Calculated properties

RPBE//r2SCAN+rVV10 run on initially bare Mo(110), after adsorbing 14.3 Cl per nm², removal of one surface atom as MoCl4(g), 0.84 nm² cell (remark: not checked against measurements; a rebuilt layer, which a real surface needn't reach; an upper bound) finished: removal energy (at the easiest site found, with any ligands taken from the surface) = -1.77 eV
ωB97X-D3(BJ) run on gas-phase activation of SiH₄ by Rh(Me-amd)(CO) to give the oxidative addition product RhH(Me-amd)(SiH₃)(CO), Me-amd: N,N'-dimethylacetamidinate (remark: the bond is only partly broken in the product) finished: reaction entropy at 298 K and 1 bar = -150.0 J/(mol K), zero-point contribution to the reaction enthalpy = 8.3 kJ/mol
ωB97M(2)//PBE0-D3(BJ) run on the gas-phase reaction Ga(OEt)3 + H2S → Ga(OEt)2(SH) + EtOH (remark: not checked against measurements) finished: reaction enthalpy at 298 K = -31.3 kJ/mol
r2SCAN-D4//ωB97X-D3(BJ) run on the gas-phase dissociation Ni(MeCp)(OH) → Ni(OH) + MeCp (remark: not checked against measurements) finished: bond dissociation energy at 0 K = 3.62 eV
PBEsol run on Cu (space group Fm3̄m, #225), adsorbed Se* on the (111) facet, unreconstructed, with the B step (close-packed, with a triangular microfacet), on the vicinal (332) surface with terraces 11.7 Å wide, one Se per 7.6 Å of step, with Se in the terrace's middle, in an hcp hollow, bonded to 3 Cu of the terrace finished: height above the unrelaxed terrace = 1.76 Å, shortest Se-Cu distance = 2.33 Å
r2SCAN run on single N-for-O substitution in a low-density model of amorphous InGaZnO₄ at 4.75 g/cm³, at an O site originally bonded to Ga at 1.84 Å, In at 2.04 Å, In at 2.11 Å, Fermi level at the conduction band minimum, against ½N2 and ½O2 (remark: a learned potential made the glass; not checked against measurements, and a related check on crystals missed; one site in one model; the holes would rather be in the valence band) finished: formation energy (charge +1) = 6.27 eV
RPBE + harmonic transition-state theory on rescaled rev-vdW-DF2 geometries and vibrations run on inward diffusion of B at the Ru/Si-terminated CsCl-type RuSi(110) surface, 1.4 B atoms/nm², from its most stable site up to 2.15 Å deep to that 2.15 to 4.3 Å deep (remark: not checked against measurements; a host atom moved far off its site) finished: log10 of the rate constant in s⁻¹ (200 °C) = -17.0, log10 of the rate constant in s⁻¹ (300 °C) = -11.9, log10 of the rate constant in s⁻¹ (400 °C) = -8.2
RPBE//r2SCAN+rVV10 run on W(110) (clean surface), MoO2Cl2 adsorbed, 1.13 nm² cell (remark: not checked against measurements; the adsorbed molecule has a nearly broken bond) finished: molecular adsorption energy (negative if bound) = -2.73 eV
HSE06 run on α-Al₂O₃, V_Al defect, charge 0, spin 3/2, about C3 symmetry, nucleus: Al with 6 O at 1.82 to 1.98 Å, 1.93 Å from the atom with the most spin, mean of 3 alike (remark: the ground state is unsure; the isotropic part lacks core polarization) finished: principal ²⁷Al hyperfine value (smallest in size) = -7.26 MHz, principal ²⁷Al hyperfine value (middle in size) = -8.64 MHz, principal ²⁷Al hyperfine value (largest in size) = -8.81 MHz
DD-r2SCAN run on baddeleyite (ZrO₂), Ge_Zr defect, in its lowest form at each charge (remark: not checked against measurements) finished: relaxation volume (charge -2, Fermi level at the valence band top) = 12.3 Å³, relaxation volume (charge -2, Fermi level at the conduction band bottom) = 11.7 Å³, slope of the formation energy with tensile biaxial strain in the (001) plane (charge -2, Fermi level at the valence band top) = -174 meV/%, slope of the formation energy with tensile strain under uniaxial stress along [100] (charge -2, Fermi level at the valence band top) = -156 meV/%
r2SCAN run on amorphous In-Ga-Zn oxide (In:Ga:Zn = 3:1:2), O atom (bonded to 2 In and 2 Zn; 3.73 Å from the defect) at interstitial H (charge -1; as a hydroxyl; nearest metals Zn at 2.3 Å, Zn at 2.5 Å, In at 2.8 Å, In at 2.8 Å and Zn at 2.9 Å) (remark: not checked against measurements; a learned potential made the glass; it may ionize in a larger cell; metals trap two of the electrons, and in HSE06 such forms are almost never as stable as charge +1; without the cell's charged background, about 0.2 eV higher per unit of positive charge; with the core hole its sign may differ) finished: initial-state O 1s binding-energy shift (relative to its element's mean in the defect-free film) = -0.08 eV, initial-state O 1s binding-energy shift (relative to the same atom without the defect) = 0.14 eV
r2SCAN on r2SCAN+rVV10 geometries run on Si₃N₄(0001) (β phase, NH₂: 6.0 nm⁻², NH: 6.0 nm⁻²), Cl atom (in ClH2Si; bonded to Si) of the adsorbed product of the step N-H* + SiH2Cl2 → N-SiH2Cl* + HCl, coverage 0.67 per nm² (remark: the product may have lower forms) finished: Bader charge of Cl (ground state) = -0.79 e, Bader charge of Cl (with the core hole, counting its charge) = 0.01 e, adsorbate's gain of Bader electrons with the core hole (which overstates the charge transfer) = 0.16